At the GGA-PBE level, orthorhombic Pt$_2$SrSi (space group No. 63) shows a calculated band gap E$_g$ of 0.00 eV.

At the r²SCAN level, ScFeCo5P4 (space group Amm2) shows a crystal density of 6.95 g/cm3, a crystal binding energy relative to isolated atoms of 4.86 eV atom⁻¹ and a DOS at the Fermi level of 0.33 per eV per atom.

According to HSE, monoclinic ZrAg$_7$F$_{15}$ (space group No. 8) has a calculated band gap E$_g$ of 1.98 eV.

According to r²SCAN+rVV10, orthorhombic monogermane (GeH$_4$) (space group No. 44) has an enthalpy of formation of 0.23 eV atom⁻¹.

At the r²SCAN level, tetragonal AgYOSe (space group No. 129) shows a crystal density of 6.62 g/cm3, a decomposition energy ΔE$_d$ (compound minus competing phases) of 25 meV per atom and a crystal binding energy relative to isolated atoms of 5.25 eV atom⁻¹.

At the r²SCAN level, ScPtBi (space group F-43m) shows a shear modulus G of 48 GPa and a Young's modulus of 126 GPa.

According to HSE, trigonal rubidium hexafluorogermanate (Rb$_2$GeF$_6$) (space group No. 164) has a calculated band gap E$_g$ of 8.64 eV.

At the r²SCAN level, triclinic AgNa$_2$I$_4$ (space group No. 2) shows an enthalpy of formation of -0.84 eV atom⁻¹.